Formula, Symmetry, System, Functional, Energy difference ΔE with respect to the unstrained lattice [meV/atom], "σ (uniaxial, tension positive) [GPa]"
Al2NP, R3m, -3% strain applied along the [1-100] axis, MACE-MPA-0 (machine-learned potential), 5.067, -3.513